First-principles data

With DFT (PBEsol), we obtain for BCLi (No. 194) (uniaxial ε_[1$\bar{1}$00] = +1%, ε$_{⊥}$ = 0) an E$_{strain}$ of 1.431 meV per atom and a σ$_{uniaxial}$ (tensile > 0) of 6.371 GPa.